When Cu4CoAl5 intermetallic (space group P4/mmm) is calculated with SevenNet-0 (machine-learned potential) (remark: doubtful: it relaxed to a cell whose proportions differ from the given one's by over 8%), the elastic stiffness coefficient c44 is 32.35 GPa, the Poisson's ratio from the Hill-averaged bulk and shear moduli is 0.393, the longitudinal wave speed c_L in a polycrystal is 5.351 km/s, the transverse elastic wave velocity in the polycrystal is 2.248 km/s and the θ_D from the mean sound velocity is 321.1 K.